Computed values

Within DFT-r2SCAN, Ga2AlZn3Ir6 (Immm, no. 71) is found to have a density of 15.48 g cm⁻³, an average nearest-neighbor distance ⟨dNN⟩ of 2.596 Å, a unit cell dimension a of 4.246 Å, a cell length b of 6.014 Å, a cell parameter along the c axis of 12.74 Å and an avg. distance from Ga to its 8 NNs of 2.602 Å.

Within DFT-HSE06, YInSc2N4 (P4mm, no. 99) is found to have a density of 5.801 g cm⁻³, an average nearest-neighbor distance ⟨dNN⟩ of 2.237 Å, a unit cell dimension a of 3.285 Å, a cell parameter along the c axis of 9.277 Å and an average distance from the Y site to its 6 nearest neighbors of 2.354 Å.